{"formula": "HfRhGa₂", "sg": "Cmcm", "xc": "r2SCAN", "field gradient Vzz (Hf) [×10²¹ V/m²]": -14.2, "field gradient's asymmetry (Hf)": 0.36, "quadrupole coupling size (Hf) [MHz]": 1159, "highest NQR line (Hf) [MHz]": 245, "field gradient Vzz (Rh) [×10²¹ V/m²]": 5.78, "field gradient's asymmetry (Rh)": 0.39}
{"formula": "C11H8Cl2N2OS", "sg": "P-1", "xc": "r2SCAN+rVV10 shifted to the HSE06 gap", "refractive index at long wavelengths": 1.82, "electronic permittivity": 3.31, "refractive index at 589 nm": 1.87, "birefringence at long wavelengths": 0.323, "birefringence at 589 nm": 0.358, "Abbe number": 23}
{"formula": "Ca₃Ag₂Al₄", "sg": "C2/m", "xc": "r2SCAN", "electrons per atom (filled shells, Ag 4d)": 9.8, "band centre from the Fermi level (filled shells, Ag 4d) [eV]": -5.09, "electrons per atom (filled shells, Al 3p)": 2.8, "band centre from the Fermi level (filled shells, Al 3p) [eV]": -1.98}
{"formula": "Dy₃Co₂Ge₄", "sg": "C2/m", "xc": "r2SCAN", "formation energy [eV/atom]": -0.74}
{"formula": "C₉H₁₃NO₆S", "sg": "P2₁", "xc": "r2SCAN+rVV10", "field gradient Vzz (N) [×10²¹ V/m²]": 2.81, "field gradient's asymmetry (N)": 0.26, "quadrupole coupling size (N) [MHz]": 1.39, "highest NQR line (N) [MHz]": 1.13, "field gradient Vzz (S) [×10²¹ V/m²]": 2.08, "field gradient's asymmetry (S)": 0.53}
{"formula": "C₈H₅Cl₂NO₂S₄", "sg": "P-1", "xc": "r2SCAN+rVV10", "nearest neighbours (C–H) [Å]": 1.09, "nearest neighbours (C–O) [Å]": 1.22, "nearest neighbours (C–C) [Å]": 1.36, "nearest neighbours (C–N) [Å]": 1.40, "nearest neighbours (C–Cl) [Å]": 1.70, "nearest neighbours (C–S) [Å]": 1.72}
{"formula": "Ni(O₂)₂(SO₄)₂", "sg": "P-1", "xc": "r2SCAN+rVV10", "magnetic moment [μB/atom]": 0.00}
{"formula": "CrFe₄Co", "sg": "P4/mmm", "xc": "r2SCAN", "log moment slope with log volume": 0.93, "hydrostatic bulk modulus [GPa]": 172}
{"formula": "In₃Sb₅O₁₂", "sg": "I-43m", "xc": "r2SCAN", "electrons per atom (filled shells, Sb 5p)": 1.6, "band centre from the valence band top (filled shells, Sb 5p) [eV]": -3.41, "electrons per atom (filled shells, O 2p)": 5.0, "band centre from the valence band top (filled shells, O 2p) [eV]": -3.09}
{"formula": "AgAu₄Sn", "sg": "C2/m", "xc": "r2SCAN", "electrons per atom (filled shells, Sn 5p)": 2.9, "band centre from the Fermi level (filled shells, Sn 5p) [eV]": -4.36}
{"formula": "trigonal Cr₅S₆", "xc": "r2SCAN", "elastic constant (C11) [GPa]": 135, "elastic constant (C12) [GPa]": 55.6, "elastic constant (C13) [GPa]": 53.4, "elastic constant (C33) [GPa]": 148, "elastic constant (C44) [GPa]": 18.5, "elastic constant (C15) [GPa]": 15.1}
{"formula": "Sc₄Mg₃In", "sg": "I4/mmm", "xc": "r2SCAN", "reflectance (450 nm) [%]": 53, "reflectance (550 nm) [%]": 55, "reflectance (633 nm) [%]": 55, "reflectance (650 nm) [%]": 56}
{"formula": "La₄ZnIn₂", "sg": "R-3m", "xc": "r2SCAN", "field gradient Vzz (Zn) [×10²¹ V/m²]": -0.01, "field gradient Vzz (In) [×10²¹ V/m²]": 0.44, "field gradient's asymmetry (In)": 0.00, "quadrupole coupling size (In) [MHz]": 8.21, "highest NQR line (In) [MHz]": 1.37}
{"formula": "Zr₂TaFe₈Al", "sg": "R3m", "xc": "r2SCAN", "field gradient Vzz (Ta) [×10²¹ V/m²]": -2.42, "field gradient's asymmetry (Ta)": 0.00, "quadrupole coupling size (Ta) [MHz]": 185, "highest NQR line (Ta) [MHz]": 39.7, "field gradient Vzz (Al) [×10²¹ V/m²]": 0.03}
{"formula": "orthorhombic Eu₂SiO₄", "xc": "r2SCAN", "nearest neighbours (Si–O) [Å]": 1.62, "nearest neighbours (Eu–O) [Å]": 2.39}
{"formula": "Ba₂NiTcO₆", "sg": "R-3m", "xc": "r2SCAN+U", "hole mass (in the ab plane) [m_e]": 10, "hole mass (along c) [m_e]": 7.5}